Simulation summary

| compound | symmetry | functional | refractive index at long wavelengths | electronic permittivity | refractive index at 589 nm | birefringence at long wavelengths | birefringence at 589 nm | onset of direct absorption at 1 per μm [eV] |
|---|---|---|---|---|---|---|---|---|
| Cs2CuCl3F | Immm | r²SCAN+rVV10 shifted to the HSE06 gap | 1.82 | 3.32 | 1.94 | 0.464 | 0.704 | 3.01 |